HISS predicts that tetragonal RuNi3Al4 (space group P4/mmm) has an average DOS within approximately ±0.2 eV of the Fermi level of 0.210 states/eV per atom.
AM05 gives Ta4BN (space group I-4m2) an average DOS within approximately ±0.2 eV of the Fermi level of 0.686 states/eV per atom.
r2SCAN gives orthorhombic TiWSi4 (space group F222) an average DOS within approximately ±0.2 eV of the Fermi level of 0.279 states/eV per atom, a directionally averaged bare plasma frequency of 3.325 eV and a direction-averaged ρλ of 22.05 10⁻¹⁶ Ω m².
PBEsol predicts that tetragonal La2AsSb (space group P4/mmm) has an average DOS within approximately ±0.2 eV of the Fermi level of 0.119 states/eV per atom, a G_VRH of 35.89 GPa, a Hill-averaged Young's modulus of 90.48 GPa, an elastic constant C11 of 108.4 GPa, an elastic constant C12 of 62.70 GPa and an elastic constant C13 of 17.44 GPa.
HSE06 gives cubic perovskite BaMoO3 (space group Pm-3m) (uniaxially strained by -3% along [111]) an average DOS within approximately ±0.2 eV of the Fermi level of 0.315 states/eV per atom, a ΔE vs. the undeformed cell of 8.506 meV atom⁻¹ and a uniaxial stress (tension positive) of -7.030 GPa.
r2SCAN predicts that orthorhombic W2Nb (space group Cmcm) (-2.4% biaxial strain parallel to (100)) has an average DOS within approximately ±0.2 eV of the Fermi level of 0.403 states/eV per atom, a ΔE vs. the undeformed cell of 31.31 meV atom⁻¹ and a mean biaxial stress (tension positive) of -12.80 GPa.
LDA predicts that trigonal MnSeF (space group P3m1) (shear strain of +0.75% between the [11-20] and [1-100] directions) has an average DOS within approximately ±0.2 eV of the Fermi level of 0.436 states/eV per atom, a mean Fermi speed of 2.653 10⁵ m/s, a spin polarization near the Fermi level of 65.09 %, a max. atomic spin moment m_s of 3.823 μB, a ΔE vs. the undeformed cell of 0.072 meV atom⁻¹ and a shear stress σ_s of 0.190 GPa.
WC gives orthorhombic BaCaAuAg (space group Amm2) an average DOS within approximately ±0.2 eV of the Fermi level of 0.638 states/eV per atom and a mean Fermi speed of 4.600 10⁵ m/s.
HSE06 predicts that Cu2Si (space group Cmcm) has an average DOS within approximately ±0.2 eV of the Fermi level of 0.185 states/eV per atom and a total-energy difference E − E_P-62m of 1.30 meV atom⁻¹.
r2SCAN+rVV10 gives Rh2Ga2Ge (space group P-3m1) an average DOS within approximately ±0.2 eV of the Fermi level of 0.450 states/eV per atom.
HSEsol gives Zr3In2Ga (space group P4/mmm) an average DOS within approximately ±0.2 eV of the Fermi level of 0.502 states/eV per atom.
PBEsol gives rhombohedral vanadium diboride (space group R-3m) (uniaxially strained by +0.8% along [0001]) an average DOS within approximately ±0.2 eV of the Fermi level of 0.195 states/eV per atom, a ΔE vs. the undeformed cell of 1.004 meV atom⁻¹ and a uniaxial stress (tension positive) of 4.670 GPa.
LDA gives tetragonal CeCoGe3 (space group I4mm) (uniaxially strained by +1% along [100]) an average DOS within approximately ±0.2 eV of the Fermi level of 1.428 states/eV per atom, a ΔE vs. the undeformed cell of 0.707 meV atom⁻¹ and a uniaxial stress (tension positive) of 1.614 GPa.
optB88-vdW gives hexagonal YRh3Al2 (space group P6/mmm) (keeping the YCu3Al2 lattice) an average DOS within approximately ±0.2 eV of the Fermi level of 0.622 states/eV per atom.
WC+SOC predicts that MgAuZn2 (space group I4/mmm) (on the lattice of MgPdZn2) has an average DOS within approximately ±0.2 eV of the Fermi level of 0.326 states/eV per atom and a mean Fermi speed of 9.096 10⁵ m/s.
PBEsol predicts that tetragonal BaIn2Sb (space group P4mm) has an average DOS within approximately ±0.2 eV of the Fermi level of 0.288 states/eV per atom, a mean Fermi speed of 5.719 10⁵ m/s, a G_VRH of 19.70 GPa, a Hill-averaged Young's modulus of 49.19 GPa, an elastic constant C11 of 59.93 GPa and an elastic constant C12 of 22.38 GPa.
BEEF-vdW gives Ca3In2Ge (space group Cmmm) (remark: doubtful) an average DOS within approximately ±0.2 eV of the Fermi level of 0.310 states/eV per atom.
r2SCAN+SOC predicts that tetragonal V2In (space group I4/mmm) has an average DOS within approximately ±0.2 eV of the Fermi level of 0.633 states/eV per atom and a mean Fermi speed of 3.810 10⁵ m/s.
vdW-DF2 gives HfZrMoCo (space group P4mm) an average DOS within approximately ±0.2 eV of the Fermi level of 0.916 states/eV per atom, a mean Fermi speed of 3.221 10⁵ m/s, a spin polarization near the Fermi level of -11.28 % and a max. atomic spin moment m_s of 0.631 μB.
GFN1-xTB (tight binding) gives 3R-NbS2 (space group R3m) (+1% biaxial strain in the (0001) plane) (remark: doubtful: it relaxed to a cell whose proportions differ from the given one's by over 8%) an average DOS within approximately ±0.2 eV of the Fermi level of 1.465 states/eV per atom, a mean Fermi speed of 1.112 10⁵ m/s, a ΔE vs. the undeformed cell of 1.880 meV atom⁻¹ and a mean biaxial stress (tension positive) of 1.355 GPa.
HSEsol gives CsCl-type CoZr (remark: not the ground state) an average DOS within approximately ±0.2 eV of the Fermi level of 0.366 states/eV per atom, a spin polarization near the Fermi level of 44.59 % and a max. atomic spin moment m_s of 1.713 μB.
vdW-DF3-opt2 gives tetragonal VRu2Zn (space group P4/mmm) (external pressure of 4 GPa) an average DOS within approximately ±0.2 eV of the Fermi level of 0.672 states/eV per atom and a mean Fermi speed of 3.550 10⁵ m/s.
r2SCAN+SOC gives monoclinic HfZrMo2Si2 (space group Cm) (keeping the HfZrTa2Si2 lattice) an average DOS within approximately ±0.2 eV of the Fermi level of 0.582 states/eV per atom.
HSE06 gives tetragonal Hf2ZrInC (space group P4/mmm) an average DOS within approximately ±0.2 eV of the Fermi level of 0.381 states/eV per atom.
r2SCAN+SOC gives hexagonal rhodium (space group P63/mmc) ((0001) in-plane biaxial strain of +2%, no out-of-plane cell relaxation) an average DOS within approximately ±0.2 eV of the Fermi level of 1.549 states/eV per atom, a mean Fermi speed of 3.876 10⁵ m/s, a ΔE vs. the undeformed cell of 21.64 meV atom⁻¹ and a mean biaxial stress (tension positive) of 11.77 GPa.
optPBE-vdW predicts that ScAg2Si2 (space group I4/mmm) has an average DOS within approximately ±0.2 eV of the Fermi level of 0.286 states/eV per atom.
rVV10 predicts that monoclinic nickel phosphorus triselenide (space group C2/m) (remark: not the ground state) has an average DOS within approximately ±0.2 eV of the Fermi level of 0.491 states/eV per atom, a spin polarization near the Fermi level of 13.03 % and a max. atomic spin moment m_s of 1.058 μB.
SCAN predicts that hexagonal MgPtP (space group P-6m2) has an average DOS within approximately ±0.2 eV of the Fermi level of 0.308 states/eV per atom and a mean Fermi speed of 9.046 10⁵ m/s.
HISS predicts that monoclinic TaGeSi (space group C2/c) has an average DOS within approximately ±0.2 eV of the Fermi level of 0.197 states/eV per atom.
LDA predicts that Ir8PdPt (space group P4/m) has an average DOS within approximately ±0.2 eV of the Fermi level of 1.103 states/eV per atom.
r2SCAN gives rhombohedral InGa3VSb5 (space group R3m) an average DOS within approximately ±0.2 eV of the Fermi level of 0.153 states/eV per atom, a spin polarization near the Fermi level of 60.71 % and a max. atomic spin moment m_s of 2.237 μB.
WC gives YTiGe (space group P4/nmm) an average DOS within approximately ±0.2 eV of the Fermi level of 1.069 states/eV per atom.